{"compound": "Ba4YBi3O12", "space_group": "Im-3m", "method": "r2SCAN", "absorption cross section per unit volume of a small sphere in water from 400 to 700 nm [μm²/μm³]": 9.3, "absorption cross section per unit volume of a small sphere in water from 700 to 1350 nm [μm²/μm³]": 3.8}
{"compound": "YCuAuSi2", "space_group": "I-4m2", "method": "r2SCAN", "absorption cross section per unit volume of a small sphere in water from 400 to 700 nm [μm²/μm³]": 14, "absorption cross section per unit volume of a small sphere in water from 700 to 1350 nm [μm²/μm³]": 5.7}
{"compound": "CaHfBi2", "space_group": "R3m", "method": "r2SCAN+rVV10", "absorption cross section per unit volume of a small sphere in water from 400 to 700 nm [μm²/μm³]": 13, "absorption cross section per unit volume of a small sphere in water from 700 to 1350 nm [μm²/μm³]": 6.4}
{"compound": "orthorhombic Pd₄NiFe", "space_group": "Cmmm", "method": "r2SCAN", "absorption cross section per unit volume of a small sphere in water from 400 to 700 nm [μm²/μm³]": 14, "absorption cross section per unit volume of a small sphere in water from 700 to 1350 nm [μm²/μm³]": 3.5}
{"compound": "tetragonal GaRu₅Ge₄", "space_group": "P4/mmm", "method": "r2SCAN", "absorption cross section per unit volume of a small sphere in water from 400 to 700 nm [μm²/μm³]": 12, "absorption cross section per unit volume of a small sphere in water from 700 to 1350 nm [μm²/μm³]": 8.8}
{"compound": "Y5RuAu4", "space_group": "P4/mmm", "method": "r2SCAN", "absorption cross section per unit volume of a small sphere in water from 400 to 700 nm [μm²/μm³]": 27, "absorption cross section per unit volume of a small sphere in water from 700 to 1350 nm [μm²/μm³]": 7.5}
{"compound": "SrIn2Sn2", "space_group": "P-3m1", "method": "r2SCAN", "absorption cross section per unit volume of a small sphere in water from 400 to 700 nm [μm²/μm³]": 9.2, "absorption cross section per unit volume of a small sphere in water from 700 to 1350 nm [μm²/μm³]": 2.5}
{"compound": "hexagonal In₃Pd₂La₃", "space_group": "P6̄2m", "method": "r2SCAN", "absorption cross section per unit volume of a small sphere in water from 400 to 700 nm [μm²/μm³]": 21, "absorption cross section per unit volume of a small sphere in water from 700 to 1350 nm [μm²/μm³]": 5.3}
{"compound": "trigonal Ga₂CdPt₂Li", "space_group": "P3̄m1", "method": "r2SCAN", "absorption cross section per unit volume of a small sphere in water from 400 to 700 nm [μm²/μm³]": 25, "absorption cross section per unit volume of a small sphere in water from 700 to 1350 nm [μm²/μm³]": 2.8}
{"compound": "monoclinic AuMg₁₁Ba", "space_group": "C2/m", "method": "r2SCAN", "absorption cross section per unit volume of a small sphere in water from 400 to 700 nm [μm²/μm³]": 12, "absorption cross section per unit volume of a small sphere in water from 700 to 1350 nm [μm²/μm³]": 2.7}
{"compound": "orthorhombic GaRh₅Sc₂", "space_group": "Pbam", "method": "r2SCAN", "absorption cross section per unit volume of a small sphere in water from 400 to 700 nm [μm²/μm³]": 11, "absorption cross section per unit volume of a small sphere in water from 700 to 1350 nm [μm²/μm³]": 5.9}
{"compound": "TaRuIrGa", "space_group": "I-4m2", "method": "r2SCAN", "absorption cross section per unit volume of a small sphere in water from 400 to 700 nm [μm²/μm³]": 6.5, "absorption cross section per unit volume of a small sphere in water from 700 to 1350 nm [μm²/μm³]": 4.1}